Simulation summary

Formula, System, Method, Remark, Result
bare W(110) slab, "reaction Mo(PhEt)2 → C16H19Mo* + H* (by C-H scission; Mo(PhEt)2 = bis(ethylbenzene)molybdenum) at a full inhibitor layer of acetylacetone (enol) (bound by Hacac → C5H7O2* + ½ H2; 2.7 per nm²), 1.48 nm² cell, gas at 10 Pa", transition-state theory on rev-vdW-DF2//r2SCAN+rVV10, not checked against measurements; an unconfirmed saddle; assumes that the H is carried off; with estimated vibrations, "log₁₀ of the net reaction rate per surface site (s⁻¹) at 150 °C, side reactions ignored -14.1; log₁₀ of the net reaction rate per surface site (s⁻¹) at 250 °C, side reactions ignored -12.0; log₁₀ of the net reaction rate per surface site (s⁻¹) at 350 °C, side reactions ignored -10.5"
gaseous Mo(CO)(CNMe), name: carbonyl(methyl isocyanide)molybdenum, ωB97M-V//ωB97X-D3(BJ), not checked against measurements; a ground state's spin is unsure, adiabatic ionization energy 5.39 eV
formation of IrH(CO)₂ and SiHCl₂OC(CH₃)(CHC(CH₃)(O)) from Ir(acac)(CO)₂ and SiH₂Cl₂ via gas-phase ligand exchange, acac: acetylacetonate, ωB97M-V//ωB97X-D3(BJ), -, Eckart tunneling correction factor for the highest transition state at 100 °C 1; Eckart tunneling correction factor for the highest transition state at 200 °C 1; Eckart tunneling correction factor for the highest transition state at 300 °C 1; Eckart tunneling correction factor for the highest transition state at 400 °C 1
HfO₂ with the monoclinic P21/c structure and dual cation substitution by La (6.25%) and Ta (6.25%), "clamped to the polar phase's (001) plane at 0% biaxial strain, in its own lowest orientation, one quasi-random Hf28La2Ta2O64 cell", r²SCAN, not checked against measurements, "mean static dielectric constant at fixed strain 19.4; ε_⊥ at constant strain (long axis ∥ film normal, twofold axis in the film plane) 16.1; mean electronic dielectric constant 4.63; minimum principal value of the static relative permittivity tensor at fixed strain 15.7; second-largest principal static permittivity at constant strain 20.9; largest principal low-frequency dielectric constant, clamped (fixed strain) 21.5"